Calculated properties

1. Sr₅Ta₄O₁₅(011̄3) [P3̄m1]: r2SCAN+rVV10 E_surf 1.25 J/m^2
2. alpha-CoV₂O₆(111) [C2/m]: r2SCAN+U E_surf 0.72 J/m^2